When one N atom on free-standing monolayer h-BN with a 21.8° tilt boundary of pentagons and heptagons, with B-B bonds (the relaxed defect's two sides differ, and one is called the upper) is calculated with r2SCAN+rVV10 (remark: r2SCAN+rVV10 missed the one such barrier measured; bonds of the sheet break open; changing places with one of the sheet's atoms may be far easier), the energy at the translocation transition state referenced to the gas-phase atom is -1.54 eV, the transition-state energy for passing through the sheet, relative to ½ N2 is 3.24 eV and the saddle-point energy for passage through the sheet, relative to the pristine-sheet adatom is -1.36 eV.
We ran r2SCAN+rVV10 on the reaction OH(surface) + 1/2 Cl2(g) → Cl(surface) + 1/2 O2(g) + 1/2 H2(g) on α-quartz SiO2(10-10) with 7.6 vicinal silanols per nm², after replacing 5.3 OH per nm² by Cl (1.31 nm² cell) (remark: not checked against measurements) and found that its mean reaction energy between zero coverage and this coverage is 1.95 eV.
When a Ga atom (bonded to 5 O; 3.90 Å from the defect) at interstitial H (charge -1; as H on metal; nearest metals Ga at 1.6 Å, Zn at 1.8 Å, Zn at 3.0 Å, Ga at 3.4 Å and Ga at 3.4 Å) in amorphous Ga-Zn-O with Ga:Zn = 2:1 is calculated with r²SCAN (remark: not checked against measurements; a learned potential made the glass; usually not the lowest form at this charge; without the cell's charged background, about 0.2 eV higher per unit of positive charge; with the core hole its sign may differ), the initial-state contribution to the Ga 1s binding energy shift from the average over Ga atoms in the defect-free film is 0.13 eV and the change in the atom's initial-state Ga 1s binding energy on introducing the defect is 0.05 eV.
We ran RPBE ΔSCF on r2SCAN+rVV10 geometries on a surface Ir atom (bonded to 9 Ir, and to 2 C of the adsorbate; 0.3 Å above the adsorbate-free surface's top heavy atom; one of 2 alike) beside the adsorbed product of the step C5H5* → C5H4* + H* (earlier: Cp is adsorbed alone) on bare Ir(111) (coverage 0.98 per nm²) (remark: its lab check passed, but had no case like this; the product may have lower forms) and found that its Ir 4f7/2 binding energy (referenced to the Fermi level, calibrated to one measured line) is 60.44 eV and its XPS chemical shift of Ir 4f7/2 from the substrate component is -0.37 eV.
When interstitial N in NbC (Fm-3m) (most stable site, N next to 1 C) is calculated with r²SCAN, the partial charge on nitrogen from Bader analysis is -1.52 e and the N Bader volume is 8.3 Å³.
When the cobalt–gallium complex (Co(i)–Ga(Si)) in Si (charge 0, spin 1, about C3v symmetry, nucleus: Si with 4 Si at 2.35 to 2.36 Å, 4.55 Å from the atom with the most spin, mean of 3 alike) is calculated with DD-PBE0 on HSE06 geometries, the local spin population from Voronoi analysis is 0.008 electrons.
When gas-phase Zr(allyl)Cl3 → ZrCl3 + allyl is calculated with CCSD(T)//ωB97X-D3(BJ) (remark: not checked against measurements), the ΔE_diss(0 K) is 2.78 eV.
When the reaction CuI* + Al* → AlI* + Cu* on Al-terminated θ-CuAl2(001) precovered with 15.7 Al per nm² (1.46 nm² cell) is calculated with r2SCAN+rVV10//rev-vdW-DF2 (remark: the same calculation in rev-vdW-DF2 missed its lab check on clean surfaces' barriers; the surface itself rearranges; it may split as it lands; the barrier may be too low, as DFT didn't follow the whole path; DFT didn't follow the whole path), the Ea relative to separately adsorbed reactants is 0.48 eV.
We ran r²SCAN on Cr on Si's site in IrSi (Pnma) and found that its partial charge on chromium from Bader analysis is 1.07 e, its Cr site moment, m(Cr) is 2.52 μB, its Ω_rel is 2.2 Å³, its shortest Cr-Ir interatomic distance is 2.48 Å and its shortest Cr-Si interatomic distance is 2.74 Å.
We ran RPBE//r2SCAN+rVV10 on a rearranged form of fluorinated α-Al2O3(1-102), with terminal F and bridging F, after adsorbing 6.6 HF per nm² (1.22 nm² cell) (remark: a rebuilt layer, which a real surface needn't reach) and found that its E_vac(modified) − E_vac(unmodified), each relative to the potential deep in the slab is -0.48 eV.
When an O atom (bonded to 2 In and 2 Zn at 2.01 to 2.20 Å) in amorphous 1:4:1 indium-gallium-zinc oxide (defect-free, quenched sample 8) is calculated with r²SCAN (remark: such values missed their lab check; a learned potential made the glass), the C_Q(¹⁷O) is 2.08 MHz and the EFG asymmetry parameter η is 0.35.
When an O atom (bonded to 3 In and 1 Zn at 1.96 to 2.18 Å) in amorphous 3:1:1 indium-gallium-zinc oxide (defect-free, quenched sample 6) is calculated with HSE06 on r2SCAN geometries (remark: such values missed their lab check; a learned potential made the glass), the C_Q(¹⁷O) is 1.85 MHz.
When interstitial N in HfZrO4 (Pc) (net spin 0 μB at charge +5 and 1 μB at charge +4, in a metastable form at charge +4) is calculated with r²SCAN (remark: one charge is never the lowest (negative U); an unsure charge correction; one charge would lose its carrier to a band; a lower structure may be missing; this method missed its lab check), the ε(5+/4+) − Ev is 0.00 eV and the Ec − ε(5+/4+) is 4.47 eV.
We ran HSE06 on r2SCAN geometries on an O atom (bonded to 2 In and 2 Zn at 1.91 to 2.18 Å) in amorphous In-Zn-O with In:Zn = 5:1 (defect-free, quenched sample 4) (remark: such values missed their lab check; a learned potential made the glass; the sign means little, as η is near 1) and found that its C_Q(¹⁷O) is -2.32 MHz.
When phenol adsorbed on bare monoclinic ZrO2(-111) (coverage 0.75 per nm², intact) is calculated with HSE06-D3//r2SCAN+rVV10 (remark: at best metastable, as a reacted form is lower in r2SCAN+rVV10), the adsorption energy E_ads (negative = exothermic) is -1.72 eV.
When a Ti atom (in Cl3H5HfN3Ti; bonded to 2 N and 3 Cl, and to N of the surface) of the adsorbed product of the step Hf-N-H* + TiCl4 → Hf-N-TiCl3* + HCl (earlier: HfCl4 binds at N-H and loses Cl as HCl, then NH3 replaces the grafted group's Cl with NH2, releasing HCl (three times)) on β-Si3N4(0001) with 6.0 NH2 and 6.0 NH per nm² (coverage 0.67 per nm²) is calculated with PBEsol ΔSCF on r2SCAN+rVV10 geometries (remark: not checked against measurements; the product may have lower forms; less sure, as electrons probably drifted into a level that the hole pulls down; less sure for a transition metal in a compound), the Ti 2p3/2 BE shift from Ti with 4 bonded Cl neighbors in TiCl4 vapor is -4.28 eV.
We ran r²SCAN on the phosphorus–phosphorus complex (P(Si)–P(Si)) in zircon-type HfSiO4 (charge 0) (remark: such values missed their lab check, which had only other elements) and found that its initial-state ΔBE(Hf 4f) vs. defect-free crystal (single atom at r = 2.8 Å from defect center) is -0.42 eV, its initial-state ΔBE(Hf 4f) vs. defect-free crystal (single atom at r = 3.6 Å from defect center) is 0.06 eV and its initial-state ΔBE(Hf 4f) vs. defect-free crystal (single atom at r = 3.9 Å from defect center) is -0.75 eV.
When a single As dopant replacing a host atom 4.4 Å under the Ru(10-11) surface is calculated with rev-vdW-DF2 (remark: this method missed its lab check on pure metals), the ΔE_sub (As from AsH3(g) − 3/2 H2(g), Ru to Ru(s)) is 0.00 eV.
When the etch reaction GaF3(s) + 3 HBr(g) → GaBr3(g) + 3 HF(g) of GaF3(s) (R-3c) is calculated with r2SCAN+rVV10, the ΔE_overall per atom removed is 1.36 eV.
When the etch step *AlF + *N + HF(g) + HF(g) → *AlF-F + *N-H + HF(g) (HF splitting its H-F bond over AlF and N, with a second HF as the proton's relay) on F-covered AlN(0001), 3 F per 4 top-layer Al (at a site with one N that starts bonded to Al at 1.91, Al at 1.93, Al at 1.94 and Al at 1.95 Å, 1.00 nm² cell) is calculated with RPBE//r2SCAN+rVV10 (remark: not checked against measurements; other bonds change too; the polar slab has an unscreened field), the energy of the separated products relative to the separated reactants is -0.64 eV.
When Ti_5 cluster on the clean GaN(10-10) surface (lowest form found, unreacted with the surface) is calculated with r2SCAN+rVV10 (remark: this method missed its lab check; the intact adatom is only metastable; rests on an intact structure that is metastable against reacting with the surface), the energy released per atom when isolated adatoms aggregate into the cluster (positive if exothermic) is -0.04 eV.
We ran BEEF-vdW on rev-vdW-DF2 geometries on an ordered monolayer of the thiol C6H6S (R-SH → RS* + H*, R = phenyl, H* on a surface anion) on uncoated rutile-phase TiO2(110) (remark: not checked against measurements; sensitive to the slab's thickness; a small difference, which magnifies errors; at one density or more, not every molecule is bonded to the surface; at one density or more, protons moved, so the layer isn't quite the equation's product) and found that its ΔE per added molecule (3.49 → 5.23 molecules/nm², ΔE < 0 favorable) is -0.6 eV.
We ran r²SCAN on an O atom (bonded to 3 In; 2.35 Å from the defect) at interstitial H (charge +1; as a hydroxyl; nearest metals In at 2.7 Å, In at 2.7 Å, In at 2.7 Å, In at 3.2 Å and In at 3.8 Å) in amorphous In2O3 (a-In2O3) (remark: such values missed their lab check; a learned potential made the glass; the structure isn't a minimum in HSE06) and found that its C_Q(¹⁷O) is 5.35 MHz and its EFG asymmetry parameter η is 0.30.
We ran ωB97M-V//ωB97X-D3(BJ) on the prereaction complex for the ligand exchange MoF5(g) + SiH3N(CH3)2(g) → Mo(N(CH3)2)F4(g) + SiH3F(g) (doublet) (remark: not checked against measurements) and found that its enthalpy relative to the separated reactants at 298 K is -129.3 kJ mol⁻¹.